Calculated properties

Task: estimate the HSE03 result for CuFeBr2I2 [P1] (+2% equibiaxial strain in (001)).
Answer: directionally averaged hole effective mass (harmonic mean) 2.397 m0 and largest local magnetic moment (spin contribution) 3.920 Bohr magnetons

Task: estimate the OFR2 result for Ba2Pd6GaAs [R-3m] (-0.5% uniaxial strain along [0001]) (remark: doubtful: the average over energy may be far from the value at the Fermi level itself, and can even change the other way).
Answer: density of electronic states g(E) within roughly 0.2 eV on either side of the Fermi level 0.319 states/eV per atom

Task: estimate the GGA-PBEsol result for Cr7Sn [I4/mmm] (remark: doubtful).
Answer: C13 112.2 GPa, C33 304.5 GPa, C44 109.6 GPa, largest local magnetic moment (spin contribution) 1.384 Bohr magnetons, Hill-averaged Poisson ratio 0.244 and polycrystalline longitudinal sound velocity 6.347 km s⁻¹

Q: What does GGA-PBEsol give for Sn2Si5 [R3m] (at the lattice parameters of Ge2Si5)?
A: The average nearest-neighbor distance ⟨d_NN⟩ is 2.324 Å and the mean Sn-site bond distance (CN = 4) is 2.467 Å.

Q: What does r²SCAN give for HgBe6Te7 [I-4m2]?
A: The theoretical band-gap energy is 1.45 eV.

Q: What does PET-OMat-S+D3(BJ) (machine-learned potential) give for Ca4N2HBr [R-3m]?
A: The arithmetic mean of the Voigt and Reuss shear moduli is 38.20 GPa, the VRH Young's modulus is 93.21 GPa, the C11 is 129.8 GPa, the C12 is 35.15 GPa, the C13 is 25.16 GPa and the C33 is 82.86 GPa.

Q: What does r2SCAN+D3(BJ) give for C10H6Tl2F4N4 [C2/m] (under 1 GPa) (remark: doubtful)?
A: The directionally averaged hole effective mass (harmonic mean) is 2.279 m0.

Q: What does MS-B86bl give for La8Cu2Ag [C2/m] (-2.4% biaxial strain parallel to (010), zero out-of-plane strain)?
A: The density of electronic states g(E) within roughly 0.4 eV on either side of the Fermi level is 1.020 states/eV per atom.

Task: estimate the MS-PBEl result for MgZrCoRh [P-42m] (remark: doubtful: it includes the strain energy of another functional's geometry).
Answer: E_form -0.45 eV/atom

Q: What does r²SCAN give for LaNi2O4 [I4_1/a]?
A: The C13 is 126.0 GPa, the C33 is 398.2 GPa, the C44 is 46.56 GPa, the largest local magnetic moment (spin contribution) is 0.490 Bohr magnetons, the Hill-averaged Poisson ratio is 0.369 and the polycrystalline longitudinal sound velocity is 5.978 km s⁻¹.

Q: What does r2SCAN-L give for La2HfRh4Ge3 [P-4m2] (remark: doubtful: it includes the strain energy of another functional's geometry)?
A: The E_form is -0.90 eV/atom.

Task: estimate the GGA-PBEsol result for InGaN2 [Pmc21].
Answer: mean atomic volume 13.3 A^3/atom

Q: What does GGA-PBEsol give for trilithium niobate [C2/m]?
A: The arithmetic mean of the Voigt and Reuss shear moduli is 48.75 GPa, the VRH Young's modulus is 125.7 GPa, the Hill-averaged Poisson ratio is 0.289, the polycrystalline longitudinal sound velocity is 6.406 km s⁻¹ and the polycrystalline transverse sound velocity is 3.488 km s⁻¹.

Task: estimate the MN15-L result for NaMgSbI6 [P312].
Answer: directionally averaged hole effective mass (harmonic mean) 1.385 m0

Task: estimate the SevenNet-l3i5+D3(BJ) (machine-learned potential) result for C14H20AgF12N2O2 [P2/c].
Answer: K_0 7 GPa

Task: estimate the MS-B86bl result for CBrN [R3m].
Answer: effective mass of electrons 1.00 m0

Task: estimate the rev-vdW-DF2 result for TaPt2Ni [Pmmn].
Answer: density of electronic states g(E) within roughly 0.2 eV on either side of the Fermi level 0.519 states/eV per atom

Q: What does DFT-LDA give for Cd3Mg2Te5 [R3m] (+2.4% biaxial strain parallel to (0001), zero out-of-plane strain)?
A: The effective mass of electrons is 0.07 m0.

Q: What does PET-MAD-S 1.6 (machine-learned potential) give for Sn2GeSe3 [C2/c]?
A: The E_form is -0.31 eV/atom.

Task: estimate the GGA-PBEsol result for Mg2Zn2TeS3 [Cm].
Answer: mean atomic volume 23.0 A^3/atom

Q: What does PET-OMAD-S (machine-learned potential) give for CdZn2S2Se [R3m]?
A: The C44 is 21.59 GPa, the Hill-averaged Poisson ratio is 0.327, the polycrystalline longitudinal sound velocity is 4.485 km s⁻¹, the polycrystalline transverse sound velocity is 2.273 km s⁻¹ and the Debye temperature from elastic constants is 270.9 K.

Task: estimate the EAM (force field) result for Fe5Co3Ni6 [Cm].
Answer: mean atomic volume 11.2 A^3/atom

Task: estimate the DSH result for strontium diiodide [P6_3/mmc].
Answer: theoretical band-gap energy 3.71 eV

Q: What does evGW0@PBEsol give for Ba2GaNbO6 [P4/mmm] (-2.4% uniaxial strain along [100])?
A: The theoretical direct band gap is 3.153 eV.

Task: estimate the PET-OMat-S (machine-learned potential) result for Li2SiSO6 [R3].
Answer: mean atomic volume 8.7 A^3/atom

Q: What does HSE give for Mg3Ga3Si2SbO14 [P321]?
A: The E_form is -2.35 eV/atom.

Q: What does SCAN give for MgTl2HfTe4 [P4_2/mcm] (remark: doubtful: it includes the strain energy of another functional's geometry)?
A: The E_form is -0.52 eV/atom.

Q: What does HSE give for CdSiP2 [I-42d] (+1.5% biaxial strain in the (001) plane)?
A: The mean atomic volume is 21.5 A^3/atom.

Task: estimate the Stillinger-Weber (force field) result for Cd4Se2STe [P1] (80% unlike-species pairs, P1 ordering).
Answer: mean atomic volume 28.4 A^3/atom

Q: What does mTASK give for Sr4MgZnSb4 [Cm]?
A: The theoretical band-gap energy is 1.70 eV.

Q: What does GGA-PBEsol give for NpGa3 [P4/mmm] (under uniaxial strain of +0.75% in the [110] direction) (remark: not the ground state)?
A: The total magnetic moment per atom is 0.00 μ_B/atom.

Q: What does RPA@r2SCAN give for TiGa2 [Cmmm] (remark: doubtful: it includes the strain energy of another functional's geometry)?
A: The E_form is -0.46 eV/atom.